Calculated properties

At the DFT (PBEsol) level, YRhBi2 (100) (space group P4/nmm) (6.8-Å-thick slab) shows a calculated electronic band gap of 0.00 eV. At the r2SCAN+D3(BJ) level, Ga substituting for Si (site 2 of 4) in HfTi4Mo3Si8 (space group Pmm2) (1 in 16) (remark: doubtful: it includes the strain energy of another functional's geometry) shows a substitution energy of 0.04 eV. According to DFT (PBEsol), Ca2AuZn3 (space group Cm) has an average volume per atom of 20.3 Å3/atom. At the hybrid DFT (HSE06) level, Ca8Sb5Te (space group I-4) shows a DOS near EF (about ±0.4 eV) of 0.411 states/eV per atom. According to HSE12s, Hf2Zr7 (10-10) (space group P-62m) (14.9-Å-thick slab) has a calculated electronic band gap of 0.00 eV. According to DFT (r2SCAN), Mn2FeAl3 (110) (space group P4/mmm) (8.0-Å-thick slab) (remark: doubtful: it includes the strain energy of another functional's geometry) has a surface energy per unit area of 1.71 J/m^2. According to B1WC, the Cl_F defect (site 3 of 4) in CrF5 (space group Pbcm) (1/20 substitution) has a calculated energy separation between the highest filled and lowest empty states of 1.984 eV, a net magnetic moment of the simulation cell (spin only) of 4 μB and a largest on-site spin moment of 1.139 μB. At the DFT (r2SCAN) level, MgPdGa (100) (space group Pnma) (8.7-Å-thick slab) shows a work function of 3.64 eV. According to r2SCAN+SOC, Sc2NbZn (110) (space group P4/mmm) (6.5-Å-thick slab) has a surface energy per unit area of 1.33 J/m^2. According to DFT-LDA, a free-standing 2D crystal of RhSeI (space group P21/m) (2-layer-thick film) has an ionization energy of 5.16 eV. According to DFT (PBEsol), Nb4AlGeC2 (11-20) (space group P-6m2) (4.7-Å-thick slab) (remark: doubtful) has a DOS near EF (about ±0.2 eV) of 0.455 states/eV per atom. According to optB88-vdW, Au5CuSn6 (space group P-31m) (remark: doubtful: it includes the strain energy of another functional's geometry) has a formation energy of -0.03 eV atom⁻¹. According to SOGGA, a (100) film of Cu8Al (about 8 Å thick ({110} on the underlying cubic axes), with Ni for the outermost Cu) has a work function of 4.58 eV. At the r2SCAN+rVV10 level, Zr3CoBi (001) (space group P21/m) (13.9-Å-thick slab) shows a DOS near EF (about ±0.2 eV) of 0.862 states/eV per atom. At the hybrid DFT (HSE06) level, Ca5LaN4 (100) (space group C2/m) (15.2-Å-thick slab) (remark: doubtful: it includes the strain energy of another functional's geometry) shows a surface energy per unit area of 0.59 J/m^2. According to HSEsol, a film with its surfaces parallel to the (11-20) planes of LaCrAs2 (around 8 Å in thickness, indices relative to the ordered structure's axes, outermost La exchanged for Y) has a calculated electronic band gap of 0.00 eV.